dimer-reconstructed Si(100)-(2×1) surface with each dimer atom capped by one H, etch step (*Si)SiF3 + H2O(g) → *SiH + SiF3(OH)(g) (H2O breaking the last Si-Si back bond; once the site has reacted with 2 HF), 1.18 nm² cell by transition-state theory on r²SCAN+rVV10 (remark: this method missed its lab check on barriers) => log10 of the gas-surface reaction rate per open site in s⁻¹ at 1 Torr and 25 °C, gas phase as the initial state -17.4, log10 of the gas-surface reaction rate per open site in s⁻¹ at 1 Torr and 250 °C, gas phase as the initial state -9.0, log10 of the gas-surface reaction rate per open site in s⁻¹ at 1 Torr and 600 °C, gas phase as the initial state -4.4, log10 of the kinetic constant in s⁻¹ for the adsorbed molecule passing over the barrier at 25 °C -11.5, log10 of the kinetic constant in s⁻¹ for the adsorbed molecule passing over the barrier at 250 °C -1.7
amorphous SiO2 surface bearing 4.1 OH per square nanometer, etch step (*O)2Si(OH)2 + H3PO4(g) → (*O)Si(OH)2(OPO(OH)2) + *OH (H3PO4 breaking the Si-O back bond; once the site has reacted with 1 H2O), at the Si that starts bonded to O at 1.61, O at 1.63, O at 1.63 and O at 1.63 Å, whose 1.63 Å bond breaks, 1.45 nm² cell by transition-state theory on HSE06-D3(BJ)//r²SCAN+rVV10 with a CCSD(T) cluster correction (remark: r2SCAN+rVV10 missed its lab check on barriers; a higher saddle may lie on the way; one patch of a glass that a learned potential made; one site of one small amorphous model; the surface is metastable, as it has a lower form) => log10 of the elementary-step rate per free surface site in s⁻¹ from the gas at p = 1 Torr and T = 250 °C 0.4, log10 of the elementary-step rate per free surface site in s⁻¹ from the gas at p = 1 Torr and T = 600 °C -0.2, log base 10 of the per-second reaction rate constant of the adsorbed species at 25 °C -8.1, log base 10 of the per-second reaction rate constant of the adsorbed species at 250 °C 0.7, log base 10 of the per-second reaction rate constant of the adsorbed species at 600 °C 5.4
otherwise H-covered Si0.5Ge0.5(001)-2×1, reaction Ge2H6(g) → GeH3* + GeH3* (dissociative adsorption) at the two atoms of one dimer (bare Si and bare Si), 2.46 nm² cell by transition-state theory on HSE06-D3(BJ)//r²SCAN+rVV10 (remark: r2SCAN+rVV10 missed its lab check on barriers; a lower path may exist; one random arrangement of the alloy) => common logarithm of the barrier-crossing frequency per free site, in s⁻¹, from the gas at 1 Torr and 400 °C 1.9, common logarithm of the barrier-crossing frequency per free site, in s⁻¹, from the gas at 1 Torr and 600 °C 1.9, common logarithm of the barrier-crossing frequency per free site, in s⁻¹, from the gas at 1 Torr and 800 °C 1.9, common logarithm of the barrier-crossing frequency per free site, in s⁻¹, from the gas at 1 Torr and 1000 °C 1.9, log10[k(400 °C)/s⁻¹], starting from the adsorbed state 8.0, log10[k(600 °C)/s⁻¹], starting from the adsorbed state 9.0
Ge(110), with one H on each top Ge atom, etch step (*Ge)(*GeH)GeF2 + HF(g) → (*Ge)GeF3 + *GeH2 (HF breaking the Ge-Ge chain bond; once the site has reacted with 1 HF), 1.36 nm² cell by transition-state theory on RPBE//r²SCAN+rVV10 (remark: r2SCAN+rVV10 missed its lab check on barriers) => log10 of the elementary-step rate per free surface site in s⁻¹ from the gas at p = 1 Torr and T = 25 °C -21.9, log10 of the elementary-step rate per free surface site in s⁻¹ from the gas at p = 1 Torr and T = 250 °C -11.4, log10 of the elementary-step rate per free surface site in s⁻¹ from the gas at p = 1 Torr and T = 600 °C -5.7, log base 10 of the per-second reaction rate constant of the adsorbed species at 25 °C -14.3
β-Si3N4(0001) with 6.0 OH and 6.0 NH per nm², etch step (*N)2(*NH)Si(OH) + HCl(g) → (*N)2(*NH)SiCl + H2O(g) (HCl replacing OH), 1.50 nm² cell by transition-state theory on RPBE//r²SCAN+rVV10 (remark: r2SCAN+rVV10 missed its lab check on barriers; a lower path may exist; the surface is metastable, as it has a lower form) => log10 of the elementary-step rate per free surface site in s⁻¹ from the gas at p = 1 Torr and T = 25 °C -33.4, log10 of the elementary-step rate per free surface site in s⁻¹ from the gas at p = 1 Torr and T = 250 °C -18.0, log10 of the elementary-step rate per free surface site in s⁻¹ from the gas at p = 1 Torr and T = 600 °C -9.8
4H-SiC(11-20) with all other sites capped by H, reaction SiF4(g) → SiF3* + F* (dissociative adsorption; SiF3 goes to the C atom and F to the Si atom) at two bonded surface atoms (bare Si and bare C), 1.07 nm² cell by transition-state theory on ωB97M-V//r²SCAN+rVV10 (remark: r2SCAN+rVV10 missed its lab check on barriers) => common logarithm of the barrier-crossing frequency per free site, in s⁻¹, from the gas at 1 Torr and 1100 °C 2.9, common logarithm of the barrier-crossing frequency per free site, in s⁻¹, from the gas at 1 Torr and 1350 °C 2.9, common logarithm of the barrier-crossing frequency per free site, in s⁻¹, from the gas at 1 Torr and 1600 °C 2.9, log10[k(1100 °C)/s⁻¹], starting from the adsorbed state 11.1